Q: What does SevenNet-0 (machine-learned potential) give for Cs6K4CuAgSb4 (space group P2/m)?
A: The arithmetic mean of the Voigt and Reuss shear moduli is 6.69 GPa, the polycrystalline Young's modulus (Hill) is 17.27 GPa, the Γ-point frequency of the computational cell's topmost phonon branch is 211.0 cm⁻¹, the ΔE_mix vs. R-3m Cs3K2AgSb2 and R-3m Cs3K2CuSb2 is -0.535 meV per atom, the isotropic Poisson ratio (VRH) is 0.291 and the longitudinal acoustic velocity (polycrystalline average) is 2.405 km s⁻¹.

Q: What does MACE-MPA-0 (machine-learned potential) give for V2Ru (space group P-3m1)?
A: The arithmetic mean of the Voigt and Reuss shear moduli is 94.46 GPa, the polycrystalline Young's modulus (Hill) is 251.3 GPa, the elastic modulus C11 is 361.8 GPa, the elastic modulus C12 is 174.7 GPa, the elastic modulus C13 is 194.1 GPa and the elastic modulus C33 is 369.0 GPa.

Task: estimate the PET-OMat-S (machine-learned potential) result for Cd4Hg6Se4Te5S (space group Pm).
Answer: arithmetic mean of the Voigt and Reuss shear moduli 13.83 GPa, polycrystalline Young's modulus (Hill) 36.93 GPa, Γ-point frequency of the computational cell's topmost phonon branch 234.7 cm⁻¹, ΔE_mix vs. R3m Cd2Hg3Se2Te3 and R3m Cd2Hg3Se2S3 -5.832 meV per atom, isotropic Poisson ratio (VRH) 0.335 and longitudinal acoustic velocity (polycrystalline average) 2.900 km s⁻¹

Task: estimate the PET-OMat-S (machine-learned potential) result for Ta2MoW2CrN6 (space group C2/m).
Answer: arithmetic mean of the Voigt and Reuss shear moduli 211.5 GPa, polycrystalline Young's modulus (Hill) 526.5 GPa, Γ-point frequency of the computational cell's topmost phonon branch 616.9 cm⁻¹, ΔE_mix vs. C2/m Ta2Mo3CrN6 and C2/m Ta2W3CrN6 6.415 meV per atom, isotropic Poisson ratio (VRH) 0.245 and longitudinal acoustic velocity (polycrystalline average) 6.893 km s⁻¹

Q: What does PET-OMat-S (machine-learned potential) give for ordered SnSi2.5Ge1.5C2 (space group Cm)?
A: The arithmetic mean of the Voigt and Reuss shear moduli is 61.15 GPa, the polycrystalline Young's modulus (Hill) is 154.8 GPa, the isotropic Poisson ratio (VRH) is 0.265 and the Vickers hardness (empirical model) is 9.233 GPa.

Task: estimate the PET-OMat-S (machine-learned potential) result for ordered Hg0.2Zn0.8S0.4Te0.6 (space group Cm).
Answer: arithmetic mean of the Voigt and Reuss shear moduli 22.12 GPa, polycrystalline Young's modulus (Hill) 57.33 GPa, isotropic Poisson ratio (VRH) 0.296, longitudinal acoustic velocity (polycrystalline average) 3.672 km s⁻¹, polycrystalline transverse sound velocity 1.978 km s⁻¹ and Debye temperature from elastic constants 220.0 K

Q: What does PET-OMAD-S (machine-learned potential) give for SrCaIr4In4 (space group Cmmm)?
A: The arithmetic mean of the Voigt and Reuss shear moduli is 25.25 GPa, the polycrystalline Young's modulus (Hill) is 70.23 GPa, the Γ-point frequency of the computational cell's topmost phonon branch is 213.6 cm⁻¹, the ΔE_mix vs. I4/mmm SrIr2In2 and I4/mmm CaIr2In2 is 1.663 meV per atom, the isotropic Poisson ratio (VRH) is 0.391 and the longitudinal acoustic velocity (polycrystalline average) is 3.676 km s⁻¹.

Task: estimate the PBEsol result for MgZn6O7 (space group R3m).
Answer: arithmetic mean of the Voigt and Reuss shear moduli 40.56 GPa, polycrystalline Young's modulus (Hill) 111.0 GPa, elastic modulus C11 214.7 GPa and elastic modulus C12 113.1 GPa

Task: estimate the PET-OMat-S (machine-learned potential) result for Ti4FeRh (space group P4/mmm).
Answer: arithmetic mean of the Voigt and Reuss shear moduli 66.73 GPa, polycrystalline Young's modulus (Hill) 174.5 GPa, elastic modulus C11 261.9 GPa, elastic modulus C12 89.47 GPa, elastic modulus C13 109.0 GPa and elastic modulus C33 222.8 GPa

Task: estimate the r2SCAN result for Hf3V (space group Fm-3m) (remark: doubtful: the cell is unstable against strain in DFT).
Answer: arithmetic mean of the Voigt and Reuss shear moduli 39.24 GPa, polycrystalline Young's modulus (Hill) 107.0 GPa, isotropic Poisson ratio (VRH) 0.363, longitudinal acoustic velocity (polycrystalline average) 3.839 km s⁻¹, polycrystalline transverse sound velocity 1.782 km s⁻¹ and Debye temperature from elastic constants 221.2 K

Task: estimate the SevenNet-l3i5 (machine-learned potential) result for Sc2AsPO8 (space group Amm2).
Answer: arithmetic mean of the Voigt and Reuss shear moduli 48.85 GPa, polycrystalline Young's modulus (Hill) 121.7 GPa, Γ-point frequency of the computational cell's topmost phonon branch 1052 cm⁻¹, ΔE_mix vs. Cmcm ScPO4 and Cmcm ScAsO4 6.216 meV per atom, isotropic Poisson ratio (VRH) 0.245 and longitudinal acoustic velocity (polycrystalline average) 6.428 km s⁻¹

Task: estimate the CHGNet 0.3.0 (machine-learned potential) result for Y3PSb2 (space group Fmmm).
Answer: arithmetic mean of the Voigt and Reuss shear moduli 7.21 GPa, polycrystalline Young's modulus (Hill) 20.64 GPa, elastic modulus C11 71.33 GPa, elastic modulus C12 59.26 GPa, elastic modulus C13 29.79 GPa and elastic modulus C33 80.85 GPa

Q: What does MACE-MPA-0 (machine-learned potential) give for Lu2Sc2InN5 (space group C2)?
A: The arithmetic mean of the Voigt and Reuss shear moduli is 139.8 GPa, the polycrystalline Young's modulus (Hill) is 336.5 GPa, the Γ-point frequency of the computational cell's topmost phonon branch is 620.5 cm⁻¹, the isotropic Poisson ratio (VRH) is 0.203, the longitudinal acoustic velocity (polycrystalline average) is 6.703 km s⁻¹ and the polycrystalline transverse sound velocity is 4.092 km s⁻¹.

Q: What does PBEsol give for RbLi2SbBr6 (space group R-3)?
A: The arithmetic mean of the Voigt and Reuss shear moduli is 6.60 GPa, the polycrystalline Young's modulus (Hill) is 16.88 GPa, the elastic modulus C11 is 28.11 GPa, the elastic modulus C12 is 9.01 GPa and the elastic modulus C13 is 6.09 GPa.

Task: estimate the r2SCAN result for CsRbMnI6 (space group F-43m).
Answer: arithmetic mean of the Voigt and Reuss shear moduli 3.35 GPa, polycrystalline Young's modulus (Hill) 9.18 GPa, max. atomic spin moment ms 3.707 Bohr magnetons, ΔE_mix vs. Fm-3m Rb2MnI6 and Fm-3m Cs2MnI6 0.871 meV per atom and isotropic Poisson ratio (VRH) 0.370

Q: What does PBEsol give for BaSrSi (space group Pnma)?
A: The arithmetic mean of the Voigt and Reuss shear moduli is 16.68 GPa, the polycrystalline Young's modulus (Hill) is 42.10 GPa, the isotropic Poisson ratio (VRH) is 0.262, the longitudinal acoustic velocity (polycrystalline average) is 3.570 km s⁻¹, the polycrystalline transverse sound velocity is 2.026 km s⁻¹ and the Debye temperature from elastic constants is 206.1 K.

Q: What does PET-OMAD-S (machine-learned potential) give for Au4Ga3Sn3 (space group P3m1)?
A: The arithmetic mean of the Voigt and Reuss shear moduli is 18.00 GPa, the polycrystalline Young's modulus (Hill) is 50.32 GPa, the elastic modulus C11 is 101.9 GPa, the elastic modulus C12 is 76.30 GPa, the elastic modulus C13 is 63.03 GPa and the elastic modulus C33 is 134.7 GPa.

Q: What does GAM give for CdHgZn2Te4 (space group Pm)?
A: The arithmetic mean of the Voigt and Reuss shear moduli is 14.49 GPa, the polycrystalline Young's modulus (Hill) is 37.47 GPa, the isotropic Poisson ratio (VRH) is 0.293, the longitudinal acoustic velocity (polycrystalline average) is 2.967 km s⁻¹, the polycrystalline transverse sound velocity is 1.604 km s⁻¹ and the Debye temperature from elastic constants is 162.7 K.

Task: estimate the PET-OMat-S (machine-learned potential) result for ordered Hf1.5Zr0.5IrGa3 (space group R3m).
Answer: arithmetic mean of the Voigt and Reuss shear moduli 67.84 GPa, polycrystalline Young's modulus (Hill) 176.2 GPa, Γ-point frequency of the computational cell's topmost phonon branch 299.8 cm⁻¹, ΔE_mix vs. R-3m Hf2IrGa3 and R-3m Zr2IrGa3 0.433 meV per atom, isotropic Poisson ratio (VRH) 0.299 and longitudinal acoustic velocity (polycrystalline average) 4.492 km s⁻¹

Q: What does GAM give for spinel ZnAl2Se4?
A: The arithmetic mean of the Voigt and Reuss shear moduli is 31.12 GPa, the polycrystalline Young's modulus (Hill) is 79.00 GPa, the elastic modulus C11 is 80.02 GPa, the elastic modulus C12 is 45.59 GPa, the elastic modulus C44 is 46.23 GPa and the isotropic Poisson ratio (VRH) is 0.269.

Q: What does PET-MAD-S 1.6 (machine-learned potential) give for BaSrMgAs2 (space group Cmc21)?
A: The arithmetic mean of the Voigt and Reuss shear moduli is 25.17 GPa, the polycrystalline Young's modulus (Hill) is 61.98 GPa, the isotropic Poisson ratio (VRH) is 0.231, the longitudinal acoustic velocity (polycrystalline average) is 4.076 km s⁻¹, the polycrystalline transverse sound velocity is 2.410 km s⁻¹ and the Debye temperature from elastic constants is 254.2 K.

Task: estimate the PET-OMat-S (machine-learned potential) result for Cu2Sb-type MnAlGe (space group P4/nmm).
Answer: arithmetic mean of the Voigt and Reuss shear moduli 60.89 GPa, polycrystalline Young's modulus (Hill) 156.2 GPa, elastic modulus C11 182.5 GPa, elastic modulus C12 110.2 GPa, elastic modulus C13 64.40 GPa and elastic modulus C33 235.3 GPa

Q: What does PET-OMat-S (machine-learned potential) give for ordered CuIn0.5Ga0.5S2 (space group I-42m)?
A: The arithmetic mean of the Voigt and Reuss shear moduli is 29.77 GPa, the polycrystalline Young's modulus (Hill) is 78.24 GPa, the elastic modulus C11 is 95.16 GPa, the elastic modulus C12 is 60.73 GPa, the elastic modulus C13 is 57.09 GPa and the elastic modulus C33 is 91.32 GPa.

Q: What does SevenNet-l3i5 (machine-learned potential) give for Co3CuNi4 (space group P2/m)?
A: The arithmetic mean of the Voigt and Reuss shear moduli is 88.91 GPa, the polycrystalline Young's modulus (Hill) is 233.7 GPa, the Γ-point frequency of the computational cell's topmost phonon branch is 290.6 cm⁻¹, the ΔE_mix vs. P2/m Co3Ni5 and P2/m Co3Cu5 is 3.109 meV per atom, the isotropic Poisson ratio (VRH) is 0.314 and the longitudinal acoustic velocity (polycrystalline average) is 6.025 km s⁻¹.